a-InZnO (In:Zn = 1:2), random atom, defect-free by r²SCAN ΔSCF (remark: not checked against measurements; a learned potential made the glass) -> Zn 2p XPS BE shift variability between sites (1 SD, n = 14) 0.22 eV, site-averaged Zn 2p CLS in 4-fold oxygen coordination (9 sites, site BE minus mean Zn BE in the defect-free film) 0.07 eV, site-averaged Zn 2p CLS in 5-fold oxygen coordination (3 sites, site BE minus mean Zn BE in the defect-free film) -0.04 eV
a-InZnO (In:Zn = 1:3), nearest metal to an H on metal at an O vacancy holding two H (charge +2) by r²SCAN ΔSCF (remark: not checked against measurements; a learned potential made the glass) -> 1-standard-deviation spread of the Zn 2p XPS chemical shift over the 5 sites at which that atom is zinc 0.27 eV
In-Ga-Zn oxide (amorphous, 2:1:3 metal atomic ratio), metal atom (of those within 4 Å) whose 1s level changes most at interstitial H (charge +1) by HSE06 ΔSCF on r²SCAN geometries (remark: not checked against measurements; a learned potential made the glass; most sites include a lasting rearrangement of the glass) -> 1-standard-deviation spread of the Zn 2p XPS chemical shift over the 13 sites at which that atom is zinc 0.22 eV
a-GaZnO (Ga:Zn = 2:1), metal with a share of the trapped electrons at interstitial H (charge -1; with two electrons trapped on metals) by LAK ΔSCF on r²SCAN geometries (remark: not checked against measurements; a learned potential made the glass; some sites may ionize in a larger cell; some sites aren't minima in HSE06; most sites include a lasting rearrangement of the glass) -> 1-standard-deviation spread of the Zn 2p XPS chemical shift over the 21 sites at which that atom is zinc 0.32 eV